{"formula": "(111) face of TiN with a complete NH adlayer in the bulk-continuation nitrogen sites", "case": "tricarbonyl(trimethylenemethane)ruthenium adsorbed, 0.93 nm² supercell", "xc": "rev-vdW-DF2//r²SCAN+rVV10", "remark": "not checked against measurements", "molecular adsorption energy (negative if bound) [eV]": -0.42}